Computed values

* clean NiSi(010) (Pnma setting, b the shortest axis), Si atom (in C3H9Si; bonded to 3 C, and to Si of the surface) of reacted SiMe3F (split into C3H9Si (on Si) and F (on Si)), surface concentration Γ = 0.89 nm⁻²: r2SCAN on r2SCAN+rVV10 geometries (remark: the thin slab distorts; the surface is metastable, as it has a lower form; other products may be lower) Bader charge on Si in the ground state 2.32 e, QTAIM charge of Si in the presence of the core hole, including the hole's charge 1.03 e, number of electrons gained by the adsorbate on core-hole formation from Bader analysis, which overestimates the charge transfer 1.14
* V_O in a-In-Ga-O (In:Ga = 1:5): DD-PBE0 (remark: a learned potential made the glass; not checked against measurements; only 12 of 32 sites gave a value; in r2SCAN it would probably ionise first at most sites; a larger cell would probably lower r2SCAN's barrier at most sites) standard deviation over sites of the lowest single-hop vacancy migration barrier, charge 0 0.75 eV
* SiO2 on (001) silicon (model 2), Si atom (bonded to 3 O at 1.62 to 1.64 Å and 1 Si at 2.53 Å; 1.2 Å from the defect's centre; 3.2 Å into the amorphous SiO2 from the interface) at an O vacancy (charge 0; 2.5 Å into the amorphous SiO2 from the interface) in a stack: PBEsol ΔSCF on HSE06 geometries (remark: atoms' shifts narrowly missed their lab check; one small model of the interface; the frozen core made Si's shifts 12% too large in test molecules) Si 2p core-level shift relative to the same atom in the defect-free structure -0.60 eV, initial-state Si 2p binding energy shift relative to the same atom in the defect-free structure -0.05 eV, Si 2p chemical shift due to final-state effects, relative to the same atom in the defect-free system -0.55 eV
* C_S in a puckered GeS single layer without substrate: r2SCAN+rVV10 (remark: an unsure charge correction; such values missed their lab check) (+2/+1) level relative to the valence band maximum -0.96 eV, (+2/+1) level's depth below the conduction band minimum 2.94 eV, ε(+2/+1) vs. vacuum -6.30 eV
* intermediate in the aqueous cleavage of the Si-O bond of Si(OH)3-OSi(OH)3 (a cluster model of SiO2) by water, no further explicit waters, etchant at 1 mol/L, associative path; at this point: adduct: ωB97M-V/SMD//B3LYP-D4 Si–O(leaving group) Wiberg bond index 0.56, q_IAO(central Si) 1.90 e, IAO-derived partial atomic charge on the O being displaced -1.04 e
* loss of one F atom from adsorbed WOF3 to the W(110) surface, leaving WOF2* and F*: harmonic transition-state theory on optB88-vdW//rev-vdW-DF2 (remark: the same calculation in rev-vdW-DF2 missed its lab check on barriers) log10(kf/s⁻¹) at 200 °C 4.8, log10(kf/s⁻¹) at 300 °C 6.2, log10(kf/s⁻¹) at 400 °C 7.2, log10 of the reverse rate constant in s⁻¹ at 300 °C, per site at unit coverages 6.9
* fluorinated bixbyite In2O3(111) with 3.4 F/nm², ligand transfer F* + Al(CH3)3 → CH3* + AlF(CH3)2, which hands CH3 to a top In atom (originally bonded to 3 O and 3 F), 1.78 nm² surface cell: r2SCAN+rVV10 (remark: not checked against measurements) binding energy of the reactant on the surface before reaction (negative if bound) -1.78 eV, energy of reaction between the separated reactants and the separated products -0.09 eV, final-state energy before desorption, relative to the separated reactants -2.64 eV, energy of the desorbed gaseous product relative to its adsorbed state 2.55 eV
* the reactant complex of the gas-phase protolysis NbCl5 + (CH3)3CNH2 → Nb((CH3)3CNH)Cl4 + HCl, singlet: PBE0-D3(BJ)//ωB97X-D3(BJ) (remark: not checked against measurements) relative enthalpy at 298 K (vs. separated reactants) -114.2 kJ/mol